DFT-r2SCAN predicts that intact Si–O bond near the amorphous Y2O3/amorphous SiO2 interface (0.7 Å into the amorphous SiO2 from interface 1, total charge 0, reaction: among the atoms of Si-O + a free H atom, a step that breaks Y-O, Y-O and Si-O and forms Y-O, Y-O, Y-O and O-H) (remark: one path at one site in one model; a more direct path may be much lower; an end point may not be fully relaxed; may include a change elsewhere in the stack; not checked against measurements) has an energy barrier from the initial state to the transition state of 1.04 eV and a reverse energy barrier of 1.54 eV.
r2SCAN with half a core hole predicts that the mean spectrum of 56 random O atoms in amorphous In-Ga-Zn oxide (In:Ga:Zn = 4:1:1) (defect-free, 1 eV broadening, energy scale calibrated to ZnO's measured peak) (remark: not checked against measurements; a learned potential made the glass) has an O K-edge absorption cross section at the 1st of 2 peaks of 0.92 Mb and a cross section at the 2nd of 2 maxima in the O K-edge NEXAFS of 0.90 Mb.